First-principles data

| compound | space group | case | method | remark | result |
|---|---|---|---|---|---|
| diamond (C) | - | Ce(C) defect, neutral, 1e20 defects/cm³ | r2SCAN + T-matrix and Boltzmann transport | this method missed its lab check | phononic thermal conductivity kph at 200 K 431 W m-1 K-1; phononic thermal conductivity kph at 400 K 372 W m-1 K-1; phononic thermal conductivity kph at 600 K 347 W m-1 K-1 |
| gaseous Nb(O)Me⁻ | - | quartet, anion of: methyloxoniobium | ωB97X-D3(BJ) | a ground state's spin is unsure | r(Nb-O) 1.726 angstrom; r(Nb-C) 2.271 angstrom; C–Nb–O angle 123 deg |
| an isolated pair of neutral Cl and Hf atoms | - | lowest electronic state found, the interaction energy over the bare nuclei's repulsion | scalar-relativistic r2SCAN | not checked against measurements | Coulomb screening function at an internuclear distance of 0.7 Å 0.0212; Coulomb screening function at an internuclear distance of 0.8 Å 0.0149; Coulomb screening function at an internuclear distance of 0.9 Å 0.0104 |
| bare Mo(110) | - | reaction MoCl5 → MoCl4* + Cl* at a full inhibitor layer of butanoic acid (bound by nPrCOOH → C4H7O* + O* + ½ H2; 3.9 per nm²), 1.54 nm² cell, gas at 10 Pa | transition-state theory on rev-vdW-DF2//r2SCAN+rVV10 | not checked against measurements; from a constrained structure, not a true saddle; other bonds change too; the adsorbed precursor is ionized, so this holds only at about one per cell; the inhibitors move aside, over an unknown barrier; the product can fall back, so it assumes a further step that takes 1 s; the top may be a constrained point on the way into the layer; with estimated vibrations | log10 of the net turnover frequency in s⁻¹ at 250 °C, neglecting competing reactions -5.1; log10 of the net turnover frequency in s⁻¹ at 400 °C, neglecting competing reactions -7.2; log10 of the net turnover frequency in s⁻¹ at 550 °C, neglecting competing reactions -8.4 |
| tetragonal WSi2 | I4/mmm | C11b structure, in compression along [001], other stresses relaxed | r²SCAN | - | Young's modulus E in the linear elastic regime 552 GPa |
| La-doped polar orthorhombic ZrO2 (Pca2₁) with La on 6.25% of cation sites and charge-compensating vacancies on 1.56% of O sites | - | (111) film at -1% biaxial strain, one quasi-random Zr30La2O63 cell | r²SCAN | not checked against measurements | a-axis length 5.291 angstrom; b 5.082 angstrom; c 5.136 angstrom |
| wurtzite GaN | P63mc | Nb on Ga's site, charge +2, atom: Ga with 4 N at 1.92 to 2.03 Å, 3.3 Å from the defect | r2SCAN ΔSCF | such values missed their lab check, which had only other elements | change in gallium 2p binding energy from its perfect-crystal value 0.93 eV; initial-state contribution to the Ga 2p core-level shift relative to the perfect crystal 0.96 eV; final-state contribution to the Ga 2p core-level shift relative to the perfect crystal -0.03 eV |
| gas-phase reaction AlH2(NEtMe) → AlH + HNEtMe | - | - | transition-state theory on PBE0-D3(BJ) | not checked against measurements | common logarithm of the unimolecular rate coefficient in the high-pressure limit (s⁻¹), 200 °C -16.3; common logarithm of the unimolecular rate coefficient in the high-pressure limit (s⁻¹), 300 °C -11.2; common logarithm of the unimolecular rate coefficient in the high-pressure limit (s⁻¹), 400 °C -7.6 |
| hexagonal La2Al2I | P63/mmc | r2SCAN structure | r2SCAN with spin–orbit coupling | without dispersion, so weakly bound layers or chains may lie too far apart | average Fermi velocity 5.15 ×10⁵ m/s |
| Si substituting for Mo at the asymmetric 60° grain boundary (-9 3 4)/(-5 -1 20) in C11b MoSi2 | - | lowest arrangement found, 6.63 antisite atoms per nm² | r2SCAN + Landauer transport | this method missed its lab check on pure metals' clean boundaries; includes any change in the boundary's own structure; a lower structure may exist; sensitive to the cell, as the crystal has few channels | RA_doped − RA_clean 9.3 fΩ m² |
| unsupported 8-cation-layer (101) slab cleaved from ferroelectric o-HfO2 (Pca21) | - | polar axis c, with 3 H2O taken up on each face per 36 Å² cell | one-shot HSE06 on r2SCAN+rVV10 orbitals and geometries | this method missed its lab check; it may have no barrier to the lower form; sensitive to the arrangement of H; only metastable; the k-mesh can miss a band edge | ionisation energy I from bulk Ev at the surface with positive bound charge 5.18 eV; IE from the bulk valence band edge (P⁻ face) 8.27 eV |
| gas-phase reaction InH3 → InH2 + H | - | - | r2SCAN-D4//PBE0-D3(BJ) | not checked against measurements | BDE_298 289.4 kJ/mol |
| diamond cubic Si | Fd-3m | C migration by the vacancy mechanism, path: the lowest for long-range travel, on Si's site, paired with a vacancy of Si, charge 0 | HSE06 | a change of spin could lower the barrier | diffusion barrier 2.56 eV |
| SiO2 on Si(001) (model 3) | - | Si dangling bond (backed by three Si, a centre of the Pb family) with added SH near the interface, 0.9 Å into the Si from interface 1 | HSE06 | one site in one model; the site was built around H, so may be tight; a lower structure may be missing; not checked against measurements | passivation reaction energy (negative if exothermic) exchanging atoms with orthorhombic S8 and H2 molecules (Fermi level at mid-gap of Si) -1.53 eV; passivation reaction energy ΔEr (products minus reactants, H2S source, 1/2 H2 by-product, EF at mid-gap of Si) -1.10 eV |
| interstitial O2 in a-InGaZnO with In:Ga:Zn = 4:2:3 | - | mean over sites beside voids | DD-PBE0 | a learned potential made the glass; not checked against measurements, and a related check on crystals missed | double acceptor level (2-/-) below Ec 0.64 eV; transition level (2-/0) below Ec 0.91 eV; acceptor level (-/0) below Ec 1.17 eV |
| clean W(110) | - | reaction Ru(tmm)(CO)3 → C7H5O3Ru* + H* (by C-H scission; Ru(tmm)(CO)3 = tricarbonyl(trimethylenemethane)ruthenium) at a full inhibitor layer of trimethoxy(propyl)silane (bound by Si(nPr)(OMe)3 → SiC5H13O2* + CH2O* + ½ H2; 2.0 per nm²), less one molecule per cell,, 1.48 nm² cell | r2SCAN+rVV10 | not checked against measurements; the reference layer relaxed to a lower form | ΔE‡ relative to the separated reactants -4.40 eV; activation barrier relative to the adsorbed state 0.15 eV; TS energy on the inhibited surface relative to that on the uninhibited surface, each at its best site 1.37 eV; adsorbed-product state energy with respect to the isolated reactants -5.30 eV |
| Ga2O3 with an amorphous structure | - | Ga atom (bonded to 5 O; 3.35 Å from the defect) at an O vacancy holding one H (charge -1; as H on metal; the missing O was bonded to 3 Ga; nearest metals Ga at 1.7 Å, Ga at 1.9 Å, Ga at 2.2 Å, Ga at 2.7 Å and Ga at 3.2 Å) | r²SCAN | not checked against measurements; a learned potential made the glass; metals trap two of the electrons, and in HSE06 such forms are almost never as stable as charge +1; without the cell's charged background, about 0.2 eV higher per unit of positive charge; with the core hole its sign may differ | initial-state Ga 1s core-level binding energy shift relative to the Ga average in the defect-free film -0.10 eV; Ga 1s binding energy shift in the initial-state approximation, relative to the same atom without the defect 0.08 eV |
| Si dangling bond with two Ge back bonds and one Si back bond near the interface between a HfO2/SiO2 stack and Si0.75Ge0.25(001) strained to the Si lattice constant | - | 0.6 Å into the Si0.75Ge0.25 from interface 4, the lower (001) face of Si0.75Ge0.25 against SiO2, total charge 0, reaction: Si• + HF → Si-F + H | HISS | one path at one site in one model; the released atom ends up bonded, not free; not checked against measurements | reaction energy ΔEr (EFS − EIS) 0.04 eV |
| bare α-Al2O3(0001) | - | Cl atom (bonded to Si, and to Al of the surface) of intact adsorbed SiHCl3, coverage 0.73 per nm² | r2SCAN+rVV10 | at best metastable, as a reacted form is lower; a bond of the surface opens | bond length d(Cl-Si) 2.36 angstrom; adsorbate–substrate bond distance d(Cl–Al) 2.24 angstrom; vertical distance above the highest heavy atom of the adsorbate-free surface 2.4 angstrom |
| atomic I adlayer on Si-terminated NiSi2(111) | - | 1.15 nm² cell | RPBE//rev-vdW-DF2 | not checked against measurements | average formation energy per adsorbate at a coverage of 0.9 nm⁻², relative to gas-phase I2 -1.07 eV; average formation energy per adsorbate at a coverage of 1.7 nm⁻², relative to gas-phase I2 -1.08 eV; average formation energy per adsorbate at a coverage of 2.6 nm⁻², relative to gas-phase I2 -1.06 eV; average formation energy per adsorbate at a coverage of 3.5 nm⁻², relative to gas-phase I2 -0.95 eV; average formation energy per adsorbate at a coverage of 4.3 nm⁻², relative to gas-phase I2 -0.89 eV; average formation energy per adsorbate at a coverage of 5.2 nm⁻², relative to gas-phase I2 -0.79 eV |
| low-density amorphous InGaZnO4 (5.24 g/cm³) | - | O atom (bonded to 1 In and 2 Ga; 3.28 Å from the defect) at interstitial H (charge -1; as a hydroxyl; nearest metals Ga at 2.5 Å, In at 2.6 Å, In at 2.9 Å, Ga at 2.9 Å and In at 3.0 Å) | r²SCAN | such values missed their lab check; a learned potential made the glass; metals trap two of the electrons, and in HSE06 such forms are almost never as stable as charge +1; includes a lasting rearrangement of the glass | C_Q(¹⁷O) 4.96 MHz; electric field gradient asymmetry parameter 0.67 |
| bixbyite In2O3 | Ia-3 | As on In's site, on the 8a site with 6 O neighbours at a mean 2.18 Å, in the growth that favours it most, with chemical potentials relative to the elements of -0.46 eV for As and -1.94 eV for In | r2SCAN with HSE06 band edges | a lower state may be missing; not checked against measurements | defect formation energy ΔHD,q (q = +2, EF = EV) -3.90 eV; defect formation energy E^f for a mid-gap Fermi level -1.30 eV |
| second intermediate in the aqueous cleavage of the Si-O bond of Si(CH2NH2)(OH)2-OSiH3 (a cluster model of a low-k film or a silane's monolayer) by HF with H3O⁺ | - | 3 further explicit waters, etchant at 1 mol/L, its parts already together, associative path; at this point: adduct | ωB97M-V/SMD//B3LYP-D4 | - | Wiberg bond order between the central Si and the leaving O 0.32; q_IAO(central Si) 1.84 e; partial charge on the leaving oxygen from intrinsic atomic orbital analysis -0.86 e; new-bond Si–F Wiberg index 0.52 |
| monoclinic ZrO2 | P21/c | As on Zr's site, in its lowest form at each charge | r²SCAN | not checked against measurements | lowest principal elastic dipole moment at charge -1 and EF = Ev (positive sign: defect expands the lattice) 3.3 eV; intermediate principal double-force moment of the defect (elastic dipole, positive = expansive), charge -1, Fermi level at the top of the valence band 6.8 eV; elastic dipole tensor, max. principal value (q = -1, EF at VBM, > 0 for expansion) 11.3 eV |
| LaIr2B2C | I4/mmm | r2SCAN structure | r2SCAN with spin–orbit coupling | - | average Fermi velocity 5.56 ×10⁵ m/s |
| a parallel bilayer of SnSe2 on ZrSe2 in AbC BcA stacking | - | sites lettered from the bottom, anions in capitals, strained to a common lattice | rev-vdW-DF2 | not checked against measurements; sensitive to the choice of valence shells | E − E(AbC AbC) 23.89 meV per unit cell; interlayer distance between facing atomic planes 3.088 angstrom |
| tetragonal (P42/nmc) ZrO2 with Yb on 6.25% of the cation sites and compensating vacancies on 1.56% of the O sites | - | stress-free, one quasi-random Zr30Yb2O63 cell | HSE06 | not checked against measurements; 4f levels left out | computed band gap Eg (counting any defect levels) 5.7 eV |
| Cr-substituted AlN in the rocksalt structure (Cr cation-site fraction 33.3%) | - | stress-free, one quasi-random Al32Cr16N48 cell | r2SCAN+rVV10 | not checked against measurements; an electronic state is unsure | a-axis length 4.085 angstrom |
| gas-phase dissociative electron attachment e⁻ + Me2SO2 → CH3SO2CH2 + H⁻ | - | parent molecule: dimethyl sulfone | r2SCAN-D4//ωB97X-D3(BJ) | not checked against measurements | thermochemical threshold at 0 K 3.53 eV |
| amorphous SiO2 with 4.1 OH per nm² | - | reaction O-H* + Ru(PhEt)(Et-chd) → O-Ru(PhEt)(Et-chd·H)* (Ru(PhEt)(Et-chd) = (1-ethyl-1,4-cyclohexadiene)(ethylbenzene)ruthenium) at a full inhibitor layer of bis(dimethylamino)dimethylsilane (bound by SiMe2(NMe2)2 + H* → SiC4H12N* + C2H7N; 2.1 per nm²), 1.45 nm² cell, gas at 10 Pa | transition-state theory on r2SCAN+rVV10 | not checked against measurements; a structure isn't fully relaxed; from a constrained structure, not a true saddle; includes a rearrangement of the surface; one patch of a glass that a learned potential made; the final products' energy is unknown; the slab has a lower form; with estimated vibrations | log10 of the net turnover frequency in s⁻¹ at 150 °C, neglecting competing reactions -39.6; log10 of the net turnover frequency in s⁻¹ at 250 °C, neglecting competing reactions -32.4; log10 of the net turnover frequency in s⁻¹ at 350 °C, neglecting competing reactions -27.6 |
| uncovered Cu(111) compared with a SiOCH surrogate, methylated amorphous SiO2 carrying 2.8 Si-bound CH3 and 1.4 OH per nm² | - | initial uptake of RuO4 after the inhibitor butanoic acid (100 Pa; a full layer wherever it stays), precursor at 10 Pa | transition-state theory on r2SCAN+rVV10 (no better than guessing on published processes) | this method missed its lab check on sticking probabilities; first steps on ideal surfaces, not a film's selectivity; one patch of a glass that a learned potential made; the limits are for a further step that takes 1 s or no time; the slab may have a lower form; this approach missed its lab check on selectivity; uptake on Cu(111) is rough; uptake on SiOCH may be too low | lower limit of the common logarithm of the Cu(111)-to-SiOCH uptake-rate ratio at 350 °C -1.1; upper bound on log10 of the uptake-rate ratio, Cu(111) to SiOCH, at 350 °C 0.9 |
| SiMe3(NMe2) adsorbed on hydroxylated rutile SnO2(110), with 4.7 terminal OH and 4.7 bridging OH per nm² | - | coverage 0.78 per nm², intact | r2SCAN+rVV10 | - | shortest O-H···N hydrogen bond length, from surface H to acceptor N 1.76 angstrom; largest change in silicon-nitrogen bond length on adsorption 0.029 angstrom; largest change in carbon-nitrogen bond length on adsorption 0.016 angstrom |